PET-OMAD-S (machine-learned potential) predicts that Ga2PAs (P3m1) (+1.5% biaxial strain in the (0001) plane) has a strain energy E_s of 4.844 meV/atom and an average in-plane stress (σ_xx + σ_yy)/2 (tensile > 0) of 2.352 GPa.
DFT (PBEsol) gives ordered Ga₀.₅Al₀.₅P (P-4m2) (-0.75% strain applied along the [001] axis) a strain energy E_s of 0.330 meV/atom and a uniaxial stress (tension positive) of -0.661 GPa.
DFT (r2SCAN) predicts that MgO (magnesium monoxide) (biaxially strained by +3% in the (111) plane) has a strain energy E_s of 20.36 meV/atom and an average in-plane stress (σ_xx + σ_yy)/2 (tensile > 0) of 11.09 GPa.
MEAM (force field) predicts that Fe2CoNi2 (R-3m) (+1.5% biaxial strain in the (0001) plane, other dimensions held) has a strain energy E_s of 6.794 meV/atom and an average in-plane stress (σ_xx + σ_yy)/2 (tensile > 0) of 6.134 GPa.
PET-MAD-S 1.6 (machine-learned potential) gives an ultrathin sheet of ordered Sn₀.₅Ge₀.₅Bi₂Te₄ (in-plane uniaxial ε = +3%, ⊥ shortest lattice translation) a strain energy E_s of 4.093 meV/atom and an in-plane uniaxial stress (+ tensile, − compressive) of 1.764 N/m.
PET-OMAD-S (machine-learned potential) predicts that an ultrathin sheet of TaWS₃Se (in-plane uniaxial ε = -1%, ⊥ shortest lattice translation) has a strain energy E_s of 0.926 meV/atom and an in-plane uniaxial stress (+ tensile, − compressive) of -0.984 N/m.
DFT (LDA) predicts that ZnTe (zinc telluride) (biaxially strained by -1% in the (110) plane) has a strain energy E_s of 1.882 meV/atom and an average in-plane stress (σ_xx + σ_yy)/2 (tensile > 0) of -1.086 GPa.
SevenNet-l3i5 (machine-learned potential) gives CoAu₂CuSn₄ (P2/m) (+0.75% strain applied along the [001] axis) a strain energy E_s of 0.177 meV/atom and a uniaxial stress (tension positive) of 0.358 GPa.
DFT (PBE) predicts that CuGaW₂O₈ (P2) (-1% strain applied along the [100] axis) has a strain energy E_s of 0.639 meV/atom and a uniaxial stress (tension positive) of -1.646 GPa.
GFN1-xTB (tight binding) predicts that CuAu-ordered InGaP2 (P-4m2) (+3% biaxial strain in the (001) plane) has a strain energy E_s of 12.03 meV/atom and an average in-plane stress (σ_xx + σ_yy)/2 (tensile > 0) of 2.591 GPa.
MACE-MPA-0 (machine-learned potential) predicts that α-cristobalite germanium(IV) oxide (P4₁2₁2) (+1.6% biaxial (110) strain at constant perpendicular cell length) has a strain energy E_s of 1.133 meV/atom and an average in-plane stress (σ_xx + σ_yy)/2 (tensile > 0) of 0.710 GPa.
PET-MAD-S 1.6 (machine-learned potential) gives ordered In₀.₅Ga₀.₅Te₀.₅Se₀.₅ (P2/m) (+1.6% [001] uniaxial strain, lateral dimensions fixed) a strain energy E_s of 1.174 meV/atom and a uniaxial stress (tension positive) of 0.901 GPa.
DFT (PBEsol) predicts that Al₃PAs₂ (P3m1) (biaxially strained by +1.5% in the (0001) plane) has a strain energy E_s of 4.956 meV/atom and an average in-plane stress (σ_xx + σ_yy)/2 (tensile > 0) of 2.397 GPa.
PET-OMat-S (machine-learned potential) gives VTaC₂ (R-3m) (+2.25% [0001] uniaxial strain, lateral dimensions fixed) a strain energy E_s of 7.623 meV/atom and a uniaxial stress (tension positive) of 10.44 GPa.
MACE-MPA-0 (machine-learned potential) predicts that IrPtGe2 (Pmc21) (-3.6% biaxial strain in the (010) plane) has a strain energy E_s of 36.32 meV/atom and an average in-plane stress (σ_xx + σ_yy)/2 (tensile > 0) of -10.28 GPa.
SevenNet-l3i5 (machine-learned potential) gives L12 Ni3Fe (Pm-3m) (+2.4% biaxial strain in the (110) plane, other dimensions held) a strain energy E_s of 17.56 meV/atom and an average in-plane stress (σ_xx + σ_yy)/2 (tensile > 0) of 10.11 GPa.
PET-OMAD-S (machine-learned potential) gives Mg2GeSiN4 (Pc) (+1.2% uniaxial strain along [100]) a strain energy E_s of 1.233 meV/atom and a uniaxial stress (tension positive) of 2.964 GPa.
DFT (LDA) gives Hg4Te3Se (P-43m) (-0.8% uniaxial strain along [110]) a strain energy E_s of 0.207 meV/atom and a uniaxial stress (tension positive) of -0.284 GPa.
DFT (PBEsol) gives PbCd2F6 (I4/mmm) (+3% biaxial strain in the (001) plane) a strain energy E_s of 12.40 meV/atom and an average in-plane stress (σ_xx + σ_yy)/2 (tensile > 0) of 4.384 GPa.
SevenNet-l3i5 (machine-learned potential) predicts that β-trisilicon tetranitride (-1.5% [0001] uniaxial strain, lateral dimensions fixed) has a strain energy E_s of 3.837 meV/atom and a uniaxial stress (tension positive) of -7.846 GPa.
PET-OMAD-S (machine-learned potential) predicts that KHF₂ (potassium acid fluoride) (I4/mcm) (biaxially strained by +1.2% in the (110) plane) has a strain energy E_s of 0.684 meV/atom and an average in-plane stress (σ_xx + σ_yy)/2 (tensile > 0) of 0.677 GPa.
PET-MAD-S 1.6 (machine-learned potential) gives an ultrathin sheet of NbMoSe₄ (biaxially strained in plane by +0.8%) a strain energy E_s of 1.420 meV/atom and an avg. in-plane σ_2D (tension > 0) of 0.831 N/m.
MACE-MPA-0+D3(BJ) (machine-learned potential) gives cotunnite HfO2 (Pnma) (+2% biaxial strain in the (010) plane, other dimensions held) a strain energy E_s of 14.86 meV/atom and an average in-plane stress (σ_xx + σ_yy)/2 (tensile > 0) of 11.19 GPa.
MACE-MPA-0 (machine-learned potential) gives ordered Cd₀.₅Zn₀.₅S (P-4m2) (-1.5% strain applied along the [100] axis) a strain energy E_s of 1.085 meV/atom and a uniaxial stress (tension positive) of -1.008 GPa.